Computed values

When BiSe (P-3m1) is measured, a = 5.99 Å (298 K) and the density is 8.4 g/cm³ (hexagonal). We ran PBE+D3(BJ) on nevskite (BiSe) (space group P-3m1) and found that its unit cell dimension a is 4.219 Å, its unit-cell edge length c is 22.70 Å, its volumetric mass density is 8.201 g/cm³, its mean NN distance is 2.935 Å and its minimum Bi–neighbor distance d_min is 2.872 Å.
We ran r2SCAN on FeCoNi2 (space group Pmm2) and found that its magnetic moment per atom is 1.49 μ_B/atom.